Calculated properties

| formula | system | functional | shortest bond length from Fe to the ligand's phenolic O [Å] | longest bond length from Fe to the ligand's phenolic O [Å] | shortest bond length from Fe to water [Å] | longest bond length from Fe to water [Å] |
|---|---|---|---|---|---|---|
| aqueous [Fe(C6H4O2)2(H2O)2]⁻ | distorted octahedral, sextet, ligand bound by 4 phenolic O; ligand, in any protonation state: catecholate | B3LYP-D4/C-PCM with no outer waters | 1.986 | 1.994 | 2.228 | 2.234 |